Simulation summary

elemental phosphorus (Amm2, no. 38), -2% biaxial strain parallel to (001) by HSE06+D3(BJ) -> calculated band gap E_g 1.44 eV [measured: unstrained P (black phosphorus, Cmce): band gap = 0.3 eV (direct)]
YNiLiSi2 (I-4m2, no. 119) by DFT-PBEsol -> E_form -0.71 eV/atom
Lu2TeSeH2 (P-6m2, no. 187), superlattice with a 1 + 1 repeat by TM -> volume per atom 16.4 A^3/atom
TiAs2O6F2 (P-3, no. 147), same cell size and shape as TiP2O6F2 by DFT (LDA) -> calculated band gap E_g 3.31 eV
Hf2TaInC (P4/mmm, no. 123) by DFT-r2SCAN (remark: without LO-TO splitting) -> highest phonon wavenumber at q = 0 (without LO–TO splitting) 672 cm^-1
TaPd (P4/mmm, no. 123) by optB88-vdW -> density of electronic states g(E) within roughly 0.2 eV on either side of the Fermi level 0.790 states/eV per atom, mean magnitude of the group velocity on the Fermi surface 5.184 10⁵ m/s, Drude plasma energy ħω_p averaged over directions 6.412 eV, basal-plane Drude plasma energy ħω_p 6.437 eV, Drude plasma frequency for light polarized along c 6.360 eV, orientation-averaged ρλ product 7.277 10⁻¹⁶ Ω m²
Y2RuSi2 (P4/mbm) by r2SCAN+rVV10 -> volume per atom 19.0 A^3/atom
LuScIn2N4 (P2/m) by DFT-PBEsol -> bulk modulus B 189 GPa
silver tetrathiotungstate (I-42m, no. 121) by rVV10 -> lowest zone-center optical phonon frequency (negative if imaginary) 41.77 cm^-1
corundum-type manganic oxide by DFT-PBEsol (remark: doubtful) -> lowest zone-center optical phonon frequency (negative if imaginary) 250.8 cm^-1
Mo2PtB2 (Immm) by DFT-PBEsol -> calculated band gap E_g 0.00 eV
KRb3Cl4F4 (Amm2, no. 38), +5.4% [001]/[100] shear strain by rev-vdW-DF2 -> calculated minimum vertical band gap 3.141 eV
SnHf3O8 (Immm, no. 71) by DFT-PBEsol -> E_form -3.05 eV/atom
Ga2Al2N3As (Cmm2, no. 35) by DFT-r2SCAN -> E_form -0.64 eV/atom
hafnium germanate (Cmmm, no. 65) by DFT-PBEsol -> zero-frequency electronic refractive index (directional average) 2.165
monoclinic calcium dicarbide-II by PBEsol on HSE06 bands + spin-orbit coupling -> μ_n (directional avg., T = 300 K) 58.21 cm²/(V s)